Simulation summary

LDA gives Ni₇Co in Fm3̄m, no. 225 a mean atomic volume of 10.0 A^3/atom.
PET-MAD-S 1.6 (machine-learned potential) gives BiZnCsF₆ in P312, no. 149 a frequency of the lowest Γ-point optical mode (negative values denote imaginary frequencies) of -52.49 cm^-1.
GGA-PBEsol predicts that PdNi₂Si₂ in P4/mbm, no. 127 has a bulk modulus K of 207 GPa.
HISS predicts that RhTa in Pmma, no. 51 (in the MoRh lattice) has an electronic density of states near the Fermi level (within about 0.2 eV) of 0.466 states/eV per atom and a mean Fermi velocity ⟨vF⟩ of 6.578 10⁵ m/s.